DFT results

With GGA-PBEsol, we obtain for cubic AlSb a nearest-neighbor Al–Sb distance (4 Sb atoms) of 2.67 Å and an Al–Sb stretching force constant for the 4 nearest Sb neighbors of 5.0 eV/Å².